Calculations on the recoil ejection of Ga(OH) from the surface of GaAs(110) with OH on all top-layer Ga sites and H on all top-layer As sites, one per site (kick along the outward normal to the group Ga(OH) as a whole, which has 3 Ga-As bonds to the surface and whose Ga lies 1.94 Å below the highest atom, 1.35 nm² cell at 0 K, one trajectory after a recoil of 6.641 eV) with r2SCAN molecular dynamics (remark: may be off, as the trajectory didn't conserve energy well) yield a force on the Ga(OH) group directed back towards the surface at 13.3 fs of 1.89 eV/Å, a force on the Ga(OH) group directed back towards the surface at 28.3 fs of 2.39 eV/Å, a force on the Ga(OH) group directed back towards the surface at 44.8 fs of 2.41 eV/Å, a force on the Ga(OH) group directed back towards the surface at 62.8 fs of 2.11 eV/Å, a force on the Ga(OH) group directed back towards the surface at 86.8 fs of 1.89 eV/Å and a force on the Ga(OH) group directed back towards the surface at 118.3 fs of 1.46 eV/Å.